Simulation summary

SrTiO3 crystallized in a perovskite lattice ((111) film at -3% biaxial strain, space group C2/m) was studied in r²SCAN+rVV10 (remark: not checked against measurements), where its proportion of the valence band edge derived from oxygen states equals 0.97 and its relative contribution of Ti orbitals to the CB edge equals 0.92.

Within RPBE//rev-vdW-DF2, MoF6* → MoF5* + F* on Mo(110) (remark: the saddle is mainly another motion than the bond's breaking) is found to have an energy of the activated complex relative to the reactant in the gas phase of -1.16 eV.

the gas-phase dissociation Pt(MeCp) → Pt + MeCp was studied in B2GP-PLYP-D3(BJ)//ωB97X-D3(BJ) (remark: not checked against measurements; a ground state's spin is unsure), where its BDE at 0 K equals 2.79 eV.

wurtzite ZnO alloyed with Li and B at 8.33% and 8.33% of the cation sites, respectively (stress-free, one quasi-random Zn40Li4B4O48 cell, single domain) was studied in r2SCAN (remark: not checked against measurements), where its elastic constant C11 equals 169 GPa, its elastic constant C12 equals 94 GPa, its elastic constant C13 equals 87 GPa, its elastic constant C33 equals 190 GPa and its elastic constant C44 equals 37 GPa.

Within rev-vdW-DF2, SiBr2CH3* on Si-terminated TiSi2(021) (C49 phase, cell with a < c < b) (remark: this method missed its lab check) is found to have a formation energy relative to CH4(g), SiH4(g), HBr(g) and H2(g) of -2.35 eV.

Within ωB97M-V/SMD//B3LYP-D4 with no outer waters, the [Mn(C5H7O2)(H2O)4]⁺ cation in water (octahedral, sextet, ligand bound by 2 carbonyl O; ligand, in any protonation state: acetylacetonate) is found to have a HOMO energy of -8.672 eV, an energy of the lowest unoccupied molecular orbital (which may be diffuse) of 0.480 eV, an implicit-solvent free energy of solvation of -288.0 kJ mol⁻¹ and a dipole moment μ about the centre of mass of 8.78 D.

The threading screw (c-type) dislocation in GaN (space group P63mc) (Burgers vector [0001], line along [0001], lowest core structure found, dipole array with cores 18 Å apart) was studied in dielectric-dependent r²SCAN hybrid on r²SCAN geometries (remark: the same calculation in HSE06 missed its lab check), where its HOMO position above bulk E_v, bulk bandgap 3.7 eV equals 1.11 eV and its LUMO energy above the bulk valence-band edge, with a bulk bandgap of 3.7 eV equals 3.55 eV.

The reaction C4H10O3P* + H2 → BuPO3H2 + H* at a full inhibitor layer of butylphosphonic acid (bound by BuPO3H2 → PC4H10O3* + ½ H2; 5.4 per nm²) on bare Cu(111) (1.48 nm² cell, gas at 10 Pa) was studied in transition-state theory on rev-vdW-DF2//r²SCAN+rVV10 (remark: r2SCAN+rVV10 missed its lab check on layers' densities and losses; the saddle may be that of another motion; the top comes before the co-reactant splits), where its log10(k_rev/s⁻¹) at 250 °C equals 1.4 and its log10 of the reactive sticking probability at 250 °C equals -12.6.